Simulation summary

[BEEF-vdW on rescaled rev-vdW-DF2 geometries] Nb in place of one Si atom 1.5 Å below the Si-terminated IrSi(011) surface, axes b < a < c (remark: the same calculation in rev-vdW-DF2 missed its lab check on pure metals; a whole plane shifted sideways, so it may depend on the slab's size; reference state: a whole plane shifted sideways, so it may depend on the slab's size): seg. energy (ref. like site at depth 4.5 Å, negative favors this site) = 0.02 eV
[RPBE on r²SCAN geometries] Ti (P63/mmc), Cu on Ti's site at the top of the slip by 1/3[-12-10] on (10-10) (remark: not checked against measurements): segregation energy at the site closest to the fault plane (negative = bound) = 0.209 eV, E_seg at the most stable site near the fault, negative for binding = -0.220 eV